Simulation summary

According to optB88-vdW on rev-vdW-DF2 geometries, an ordered monolayer of the carboxylic acid C5H10O2 (R-COOH → RCOO* + ½ H2, R = butyl) on clean Cu(110) (Γ = 4.46 molecules nm⁻², 2/cell) (remark: this kind of calculation missed its lab check; such changes were mostly too negative; noisy by about 0.05 eV; a thicker slab binds a little more weakly) has a ΔWF upon coating of -0.31 eV.
According to rev-vdW-DF2, an ordered monolayer of the thiol C11H24S (R-SH → RS* + H*, R = undecyl, H* on a surface anion) on bare wurtzite ZnO(10-10) (2.98 molecules per nm², 1 per cell) (remark: this kind of calculation missed its lab check; such changes were mostly too negative) has a WF shift vs. uncoated substrate (flat-band vacuum-level step) of -1.15 eV.
According to optB88-vdW on rev-vdW-DF2 geometries, an ordered monolayer of the amine C10H6F17N (R-NH2 → RNH2*, R = 1H,1H,2H,2H-perfluorodecyl) on bare Pt(111) (3.75 molecules per nm², 1 per cell) (remark: this kind of calculation missed its lab check; such changes were mostly too negative; noisy by about 0.05 eV) has a ΔWF upon coating of -2.07 eV.
According to r2SCAN+rVV10 on rev-vdW-DF2 geometries, an ordered monolayer of the phosphonic acid C18H39O3P (R-PO(OH)2 → RPO3H* + H*, R = octadecyl, H* on a surface anion) on bare tetragonal SrTiO3(001), SrO-ended (2.2 molecules per nm², 2 per cell) (remark: this kind of calculation missed its lab check; such changes were mostly too negative; protons moved, so the layer isn't quite the equation's product; includes a rearrangement of the surface) has a WF shift vs. uncoated substrate (flat-band vacuum-level step) of 2.10 eV.
At the rev-vdW-DF2 level, an ordered monolayer of the phosphonic acid C2H7O3P (R-PO(OH)2 → RPO3H* + ½ H2, R = ethyl) on clean Rh(111) (Γ = 4.02 molecules nm⁻², 1/cell) (remark: this kind of calculation missed its lab check; such changes were mostly too negative) shows a ΔWF upon coating of -1.62 eV.
At the r2SCAN+rVV10 on rev-vdW-DF2 geometries level, an ordered monolayer of the thiol C6HF5S (R-SH → RS* + H*, R = pentafluorophenyl, H* on a surface anion) on bare (-111)-oriented monoclinic ZrO2 surface (Γ = 2.25 molecules nm⁻², 1/cell) (remark: this kind of calculation missed its lab check; such changes were mostly too negative) shows a WF shift vs. uncoated substrate (flat-band vacuum-level step) of 0.27 eV.
At the BEEF-vdW on rev-vdW-DF2 geometries level, an ordered monolayer of the amine C10H6F17N (R-NH2 → RNH2*, R = 1H,1H,2H,2H-perfluorodecyl) on clean RuAl(110) (Γ = 2.28 molecules nm⁻², 2/cell) (remark: this kind of calculation missed its lab check; r2SCAN+rVV10's magnetism here may be an artefact; such changes were mostly too negative) shows a ΔWF upon coating of -0.88 eV.
At the rev-vdW-DF2 level, an ordered monolayer of the phosphonic acid C11H23O3P (R-PO(OH)2 → RPO3H* + ½ H2, R = undec-10-enyl) on bare Ir(111) (5.24 molecules per nm², 1 per cell) (remark: this kind of calculation missed its lab check; such changes were mostly too negative) shows a ΔWF upon coating of -2.35 eV.